optB88-vdW//r2SCAN+rVV10 predicts that the reaction [C4H4N]* + MoO2Cl2 → Cl* + [C4H4N]MoO2Cl* at a full inhibitor layer of pyrrole (bound by pyrrole → C4H4N* + ½ H2; 4.6 per nm²) on clean Mo(110) (cell footprint 1.54 nm²) (remark: not checked against measurements; from a constrained structure, not a true saddle; the adsorbed precursor is ionized, so this holds only at about one per cell) has an activation barrier (from the adsorbed state) of 0.96 eV.

r2SCAN meta-GGA gives an In atom (neighbours O at 2.07, 2.13, 2.19, 2.20, 2.20 and 2.45 Å; nearest metal Zn at 2.93 Å; 4.3 Å from the defect) at interstitial H (charge 0; as H on metal; nearest metals Zn at 1.8 Å, Zn at 2.0 Å, In at 2.3 Å, Ga at 2.7 Å and Ga at 3.1 Å) in InGaZnO4 (amorphous, quench rate = 270 K/ps) (remark: a learned potential made the glass; this form is never the stable one in HSE06) a net s spin on the atom (in its PAW sphere) of -0.002 electrons, a net p spin on the atom (in its PAW sphere) of 0.000 electrons and a net d spin on the atom (in its PAW sphere) of 0.003 electrons.

r2SCAN-D4//ωB97X-D3(BJ) gives the gas-phase dissociative ionization e⁻ + TiCpMe3 → TiCpMe2⁺ + CH3 + 2 e⁻ (remark: not checked against measurements) a thermochemical threshold energy at 0 K of 8.83 eV.

r2SCAN+rVV10//rev-vdW-DF2 predicts that dmbd adsorbed on Ru(10-15) (dmbd: 2,3-dimethylbutadiene) (remark: the same calculation in rev-vdW-DF2 missed its lab check) has an adsorption energy (negative if bound) of -3.59 eV and a formation energy (against CH4(g) and H2(g)) of 2.93 eV.

LAK ΔSCF on r2SCAN geometries gives an O atom (bonded to 1 Ti at 1.98 Å and 2 Zr at 2.04 to 2.17 Å; 2.5 Å from the defect's centre; 1.9 Å into the monoclinic ZrO2(010) from the electrode's outer plane) at an O vacancy (2.0 Å into the monoclinic ZrO2(010) from the electrode's outer plane) in a stack of monoclinic ZrO2(010) between TiN(001) electrodes with 5.5 more O per nm² (remark: atoms' shifts narrowly missed their lab check; one small model of the interface; includes a wider rearrangement of the stack; atoms move off their sites; the defect has rebonded away from its first site; the shift's zero is unsure by a few tenths of an eV) a core-level O 1s binding-energy shift (relative to the mean line 3 to 5.5 Å from the metal in the monoclinic ZrO2(010) without the defect) of -0.07 eV.

B3LYP-D4/C-PCM with no outer waters predicts that [CoCl5(OH)]3- in aqueous media (geometry: octahedral, multiplicity: 1) (remark: a closed shell was kept, though an open one is lower) has a O-H bond length of the most positive H of 0.969 Å, a zero-point energy of 48.2 kJ/mol and a coordination number of Co of 6.

LDA on r2SCAN+rVV10 geometries gives the 3-cation-layer unsupported (100) slab of polar Pmn2_1 HfO2 (hkl relative to a 3.4 Å × 5.1 Å × 3.8 Å cell, unpassivated) (remark: not checked against measurements) an energy of the crystal that it was cut from relative to the bulk monoclinic (P21/c) phase of 101.0 meV per cation.

ωB97M-V/SMD//B3LYP-D4 gives H3O⁺-assisted Si–N bond scission by HF in water at a corner SiH-NH unit of the silicon nitride cage cluster Si4(NH)6 with its remaining corners capped by H (explicit solvation by 3 extra waters, 1 molar etchant in preassociated form, associative channel) (remark: this method missed its lab check; in ωB97M-V/SMD the path only runs downhill; ωB97M-V's Si-N barriers are far below those from measured etch rates) a Gibbs energy barrier at 25 °C (largest rise from the reactants or any minimum reached first) of 0.0 kJ/mol and a log10 of the Eyring rate per bond in s⁻¹ (25 °C, 1 mol/L of preassociated etchant) of 12.8.

r2SCAN+rVV10 predicts that NEt3 adsorbed on amorphous SiO2 with 4.1 Si-CH3 per nm² (non-dissociative adsorption, θ = 0.69 nm⁻²) (remark: one small patch, and a learned potential made the glass) has a net Bader charge on the adsorbate of 0.03 e and a vacuum level shift on adsorption of 0.03 eV.

HSE06//r2SCAN+rVV10 gives the removal of one surface atom as InF3(g) on initially bare bixbyite In2O3(111), after replacing 3.4 O per nm² by 2 F each (1.78 nm² cell) (remark: not checked against measurements; a rebuilt layer, which a real surface needn't reach; an upper bound) a removal energy (at the easiest site found, with any ligands taken from the surface) of 4.99 eV.

r2SCAN with HSE06 band edges gives Cu_Li in ferroelectric lithium tantalate in R3c (remark: less sure for a partly filled d or f shell; the host's gap is unsure; this method missed its lab check) a transition level above valence band (+2/+1) of 1.94 eV, a transition level below conduction band (+2/+1) of 3.49 eV, a transition level above valence band (+1/0) of 2.94 eV and a transition level below conduction band (+1/0) of 2.50 eV.

ωB97M-V/SMD//B3LYP-D4 with no outer waters gives [MoCl2(H2O)4]+ in water (octahedral, spin multiplicity 4) a Wiberg bond order from Mo to Cl of 0.59 and a Wiberg bond order from Mo to water of 0.35.

ωB97M-V//ωB97X-D3(BJ) gives the product complex of the gas-phase abstraction Ru(dmpd)2 + OH → Ru(CH3C(CH2)CHC(CH2)CH2)(dmpd) + H2O (doublet; dmpd: 2,4-dimethylpentadienyl) (remark: not checked against measurements) an enthalpy at 298 K relative to the separated reactants of -114.0 kJ/mol.

rev-vdW-DF2//r2SCAN+rVV10 gives octafluorocyclobutane adsorbed on a free monolayer of h-BN (coverage 0.74 per nm², intact) (remark: not checked against measurements) an adsorption energy (negative if bound) of -0.27 eV.

rev-vdW-DF2 on r2SCAN+rVV10 geometries gives a single Ni adatom on free-standing pristine graphene under 2% biaxial tensile strain (remark: not checked against measurements) a barrier to pass through the sheet from where it lands of 7.03 eV.

RPBE gives V_Al in AlRe2 in I4/mmm (remark: the same calculation in r2SCAN missed its lab check on diffusion in compounds) an effective formation energy (stoichiometric crystal at 300 °C) of 2.63 eV.

rev-vdW-DF2 predicts that Zn_Si in NiSi(111) (Ni/Si-terminated, site depth 0.3 Å) (shortest axis b, longest axis c) (remark: this method missed its lab check on pure metals) has a substitution energy (Zn taken from solid Zn, Si returned to solid Si) of 0.32 eV and a segregation energy (from the like site 4.9 Å deep, negative if this site is favored) of -0.33 eV.

ωB97M-V//ωB97X-D3(BJ) predicts that the reactant complex (RC) for ScCl3 + HN(CH3)2 → Sc(N(CH3)2)Cl2 + HCl (protolysis, gas phase) (spin-zero state) (remark: not checked against measurements) has an enthalpy at 298 K relative to the separated reactants of -175.2 kJ/mol.

r2SCAN meta-GGA gives an asymmetric GB with boundary planes (1 3 -3) and (2 0 -3) and misorientation angle 103° in C54-structured TiSi2 (a shortest, c longest) (remark: not checked against measurements) a grain boundary energy of 1.09 J/m².

ωB97M-V//ωB97X-D3(BJ) predicts that the gas-phase dissociative electron attachment e⁻ + Hhfac → CF3C(OH)CHCO + CF3⁻ (parent molecule: hexafluoroacetylacetone (enol)) (remark: not checked against measurements) has a thermochemical threshold energy at 0 K of 1.97 eV.

B2GP-PLYP-D3(BJ)//ωB97X-D3(BJ) predicts that the gas-phase dissociation SnH3(NHtBu) → SnH3 + NHtBu (remark: not checked against measurements) has a bond dissociation energy at 0 K of 2.93 eV.

DFT-LDA gives polar orthorhombic (Pca21) HfO2 with Ca on 6.25% of the cation sites and compensating vacancies on 3.12% of the O sites (stress-free, one quasi-random Hf30Ca2O62 cell, uniform polarization reversal with oxygen crossing the cation planes, through Pbcm) (remark: not checked against measurements) a switching barrier of 153.7 meV per formula unit, an energy of the reversed state relative to the start, with the dopants left in place of 0.0 meV per formula unit and a spontaneous polarization (half the charge switched along c) of 64.4 μC/cm².

LAK on r2SCAN geometries predicts that Si3Ge (P-4m2) with P on 0.694% of the Si sites (2.5×10²⁰ cm⁻³) (ordered alloy, periodic array of neutral dopants, site beside 4 Si, at the undoped r2SCAN lattice, site symmetry -42m, no spin-orbit coupling) (remark: the same calculation in HSE06 missed its lab check; another form is close in energy, and other methods may prefer it) has a calculated change in the band gap on doping (between the host-like band edges) of -0.002 eV.

LAK + defect scattering theory gives Cl on Al's site in Al3Ta in I4/mmm (the 2b Al site, D022 structure) (remark: not checked against measurements; only the initial slope, as a whole at.% may add far less; spin-orbit coupling would change it) a residual resistivity in the dilute limit (averaged over directions) of 145 μΩ cm per at.%.